First-principles data

Mg3Hg4S5Se2 in R3m | MS-PBEl (remark: doubtful: it includes the strain energy of another functional's geometry) | formation energy from the elements: -0.6 eV atom⁻¹
MgY2GeN4 in I-42m, No. 121 | GGA-PBEsol | bulk modulus B: 118 GPa
ordered InP0.6As0.4 in I-4m2, No. 119 | GFN1-xTB (tight binding) (remark: without LO-TO splitting) | highest Γ-point phonon frequency: 349 cm⁻¹
Cs4SiGeS6 in Cm, No. 8 | HSE | shortest Ge–neighbor distance in the first coordination shell: 2.160 Å | maximum distance from Ge to its first-shell neighbors: 2.292 Å